Calculated properties

With DD-PBE0 on HSE06 geometries, we obtain for a pair made of an Al substitutional on Zr and the O vacancy in monoclinic ZrO<sub>2</sub> (P2<sub>1</sub>/c, no. 14) (charge +2, spin 1/2, on the O site with 3 Zr at a mean 2.09 Å, about C1 symmetry, nucleus: Zr with 7 O at 2.04 to 2.28 Å, 4.73 Å from the atom with the most spin) (remark: the isotropic part lacks core polarization) a Zr-91 spin-dipolar hyperfine constant A<sub>dip</sub> (A∥ = A<sub>iso</sub> + 2A_dip) of -1.20 MHz.